DFT-PBEsol gives the densely packed step exposing a triangular microfacet (step B) on the (111) facet of Pt (Fm-3m) (non-reconstructed (331) vicinal slab, 1 ML step height, 5.6 Å terrace width) (remark: the same calculation in r2SCAN+rVV10 missed its lab check) a step formation energy per period of 421 meV and a step formation energy per length of 152.1 meV/Å. DFT-PBEsol predicts that the step edge parallel to [011] between (100) terraces of Ni (Fm-3m) (non-reconstructed (5 -1 1) vicinal slab, 1 ML step height, 6.1 Å terrace width) (remark: the same calculation in r2SCAN+rVV10 missed its lab check) has a step formation energy per period of 210 meV and a step formation energy per length of 85.7 meV/Å. r2SCAN+rVV10 on rescaled PBEsol geometries gives the densely packed steps that alternate between A and B on the (0001) facet of Co (P63/mmc) (average of the two alternating single-layer steps on the unreconstructed stepped (0 1 -1 10) surface with 10.6 Å wide terraces) (remark: this method missed its lab check) a step formation energy per period of 482 meV and a step formation energy per length of 195.7 meV/Å. r2SCAN+rVV10 on rescaled PBEsol geometries predicts that the A step (close-packed, with a square microfacet) on the Ti-ended (111) surface of TiN (Fm-3m) (unreconstructed, one layer high, from the vicinal (113) surface with terraces 4.3 Å wide, lowest-energy edge termination in PBEsol at midway chemical potentials, whose least coordinated atom is N with 3 neighbours, with 1.3 more N atoms per period than the crystal and its terraces would have) (remark: this method missed its lab check; the unreconstructed terrace may be unstable against steps) has a step formation energy per period (chemical potentials midway between the pure elements' limits) of -1031 meV, a step formation energy per length (chemical potentials midway between the pure elements' limits) of -344.4 meV/Å, a step formation energy per period (Ti-rich, at pure Ti's chemical potential) of 1696 meV and a step formation energy per period (N-rich, at pure N's chemical potential) of -3759 meV.